DFT results

* LaYAu2Si2 in P-3m1, no. 164: r2SCAN resistivity times mean free path along worst axis 59.3 ×10⁻¹⁶ Ω m²